BiCl3 adsorbed on bare Cu(111), coverage 1.14 per nm², intact / rev-vdW-DF2 (remark: at best metastable, as a reacted form is lower in r2SCAN+rVV10) / shortest bond from adsorbate Cl to surface Cu 2.45 Å
the gas-phase dissociative electron attachment e⁻ + HfCl(NH3) → Hf(NH3) + Cl⁻ / B2GP-PLYP-D3(BJ)//ωB97X-D3(BJ) (remark: not checked against measurements) / thermodynamic energy threshold E_thr at 0 K 2.15 eV
β-Ga2O3 (space group C2/m), interstitial H next to interstitial O, charge -1, C1 but nearly Cs symmetry, local vibrational mode: the highest of 5, mainly a stretch of O-H / DFT-r2SCAN / fraction of the mode's kinetic energy localized on the defect's H atom 0.94 / fraction of the mode's kinetic energy localized on the defect's O atom 0.06
Ru/ZrN(100) (single adatom, bare surface), unreacted with the surface / r2SCAN+rVV10 (remark: this method missed its lab check) / adatom binding energy Eb, free-atom reference (positive = bound) 4.54 eV
tetragonal (P42/nmc) Hf0.5Zr0.5O2 with Ba on 6.25% of the cation sites and compensating vacancies on 3.12% of the O sites, clamped to the polar phase's (111) plane at +2% biaxial strain, in its own lowest orientation, one quasi-random Hf15Zr15Ba2O62 cell / DFT (LDA) (remark: not checked against measurements; the tetragonal cell is distorted, and is tetragonal only on average) / minimum pseudocubic lattice parameter 5.095 Å / bpc (apc ≤ bpc ≤ cpc) 5.142 Å / longest edge of the pseudocubic cell 5.175 Å
dissociative attachment process e + SnCl(NH2) → Cl + Sn(NH2)⁻ in the gas phase / B2GP-PLYP-D3(BJ)//ωB97X-D3(BJ) (remark: not checked against measurements) / thermodynamic energy threshold E_thr at 0 K 3.57 eV
CaF2-type cobalt disilicide, vacancy-assisted diffusion of substitutional In on Co sites, path: the lowest for long-range travel / DFT-PBEsol (remark: not checked against measurements) / activation barrier for hopping 3.04 eV / ΔVm (> 0 if the migration barrier rises under compression) 5.1 Å^3 / strain derivative of the migration barrier for biaxial strain in the (001) plane (tensile positive), minimum over orientations -101 meV/% / biaxial strain sensitivity of the activation energy for migration, (001) plane, tension positive, signed maximum over orientations 25 meV/% / lower limit over orientations of the slope of hopping barrier versus tensile strain, uniaxial loading along [100] -61 meV/% / highest change in migration barrier per unit tensile strain over all orientations, uniaxial stress along [100] 17 meV/%
InGaZnO4 (amorphous, low density, 5.24 g/cm³), 12 O atoms (those within 4 Å of the defect) at an O vacancy (charge 0; the missing O was bonded to 2 In and 2 Zn; nearest metals In at 1.7 Å, Zn at 1.9 Å, In at 2.1 Å, Zn at 2.1 Å and Ga at 3.4 Å) / DFT-r2SCAN (remark: not checked against measurements; a learned potential made the glass) / average O 1s XPS binding-energy shift (initial-state approximation, referenced to the same atoms without the defect) 0.00 eV
(-111)-oriented monoclinic HfO2 after surface hydroxylation (2.3 × 10¹⁴ terminal and 2.3 × 10¹⁴ bridging OH groups/cm²), surface Hf atom (bonded to 7 O, and to Cl of the adsorbate; 1.8 Å below the adsorbate-free surface's top heavy atom) beside intact adsorbed ZrCl4, coverage 0.76 per nm² / HSE06 ΔSCF on r2SCAN+rVV10 geometries (remark: its lab check passed, but had no case like this; at best metastable, as a reacted form is lower; a bond of the surface opens; less sure for a transition metal in a compound) / Hf 4f7/2 core-level shift with respect to the substrate line 0.15 eV
amorphous InGaO_x (In/Ga = 3/1), O atom (neighbours In at 2.13 Å (which has 6 O), In at 2.17 Å (6 O), In at 2.26 Å (6 O), In at 2.39 Å (5 O); 3.6 Å from the defect) at interstitial H (charge -1; as H on metal; nearest metals In at 1.9 Å, In at 2.0 Å, Ga at 3.0 Å, In at 3.1 Å and In at 3.4 Å) / HSE06 on r2SCAN geometries (remark: such values missed their lab check; a learned potential made the glass; usually not the lowest form at this charge; includes a lasting rearrangement of the glass; the sign means little, as η is near 1) / C_Q(¹⁷O) -2.37 MHz / electric field gradient asymmetry parameter 1
gaseous AlH2I, name: dihydridoiodoaluminium / ωB97M-V without VV10//ωB97X-D3(BJ) (remark: not checked against measurements) / average static electronic dipole polarizability 9.50 Å^3
Cu2O(100) with 5.6 bridging OH per nm² (a model of copper's native oxide), reaction C6H11O* + H2O → C6H12O + OH* at a full inhibitor layer of 3-hexyne (bound by hexyne + H* → C6H11*; 2.8 per nm²), 1.43 nm² cell / HSE06-D3(BJ)//r2SCAN+rVV10 (remark: r2SCAN+rVV10 missed its lab check on layers' densities and losses; the adsorbed and transition states count from slightly different forms of the surface; the reference surface relaxed to a lower form) / activation energy Ea referenced to the adsorbed state 0.91 eV
amorphous In-Ga-Zn oxide (In:Ga:Zn = 2:1:2), In atom (with a share of the trapped electrons; neighbours O at 2.12, 2.19, 2.39 and 2.42 Å; nearest metal In at 3.10 Å; 1.85 Å from the defect) at an O vacancy (charge 0; the missing O was bonded to 3 In; nearest metals In at 1.8 Å, In at 1.9 Å, In at 2.5 Å, In at 3.2 Å and Zn at 3.5 Å) / r2SCAN ΔSCF (remark: not checked against measurements; a learned potential made the glass) / In 3d BE shift vs. mean In BE of the defect-free film -0.52 eV
free-standing Hf0.5Zr0.5O2 slab (parent phase: tetragonal P42/nmc, orientation: (112), cation layers: 8), indexed on a 3.6 × 3.6 × 5.2 Å cell, Hf and Zr in alternate planes, with 1 × (O replaced by 2 F) on each face per 37 Å² cell / r2SCAN+rVV10 (remark: not checked against measurements; the film left that phase as it relaxed, and what it became depends on the search) / average bond length d_avg of F at the surface (cation coordination number 1) 1.91 Å / mean q_Bader of surface F bound to 1 cation -0.70 e / mean bond length of surface fluorine with 2 cation neighbours 2.19 Å / mean Bader charge of 2-coordinate fluorine at the surface -0.78 e / mean bond length of surface oxygen with 3 cation neighbours 2.10 Å / mean Bader charge of 3-coordinate oxygen at the surface -1.30 e
SiO2(101) (α-cristobalite, single SiOH: 4.9 nm⁻²), C atom (in C6H19HfInN3O2; bonded to 3 H and N; 1.3 Å above the adsorbate-free surface's top heavy atom) of the adsorbed product of the step In-O-H* + Hf(NMe2)4 → In-O-Hf(NMe2)3* + HNMe2 (earlier: InMe3 binds at O-H and loses Me as CH4, then H2O replaces the grafted group's Me with OH, releasing CH4 (twice)), coverage 0.61 per nm² / r2SCAN ΔSCF on r2SCAN+rVV10 geometries (remark: its lab check passed, but had no case like this; the product may have lower forms) / carbon 1s ionisation energy referred to the adsorbate-free surface's vacuum level after calibration against a single measured line 290.89 eV
amorphous 2:1:3 indium-gallium-zinc oxide, Ga atom (bonded to 4 O; 3.99 Å from the defect) at interstitial H (charge -1; as a hydroxyl; nearest metals Zn at 2.4 Å, Zn at 2.5 Å, In at 2.6 Å, In at 2.6 Å and In at 2.7 Å) / DFT-r2SCAN (remark: not checked against measurements; a learned potential made the glass; metals trap two of the electrons, and in HSE06 such forms are almost never as stable as charge +1; includes a lasting rearrangement of the glass; without the cell's charged background, about 0.2 eV higher per unit of positive charge; with the core hole its sign may differ) / initial-state chemical shift of the Ga 1s binding energy from its mean in the defect-free film 0.18 eV / initial-state chemical shift of the Ga 1s XPS binding energy from the same atom's defect-free value 0.03 eV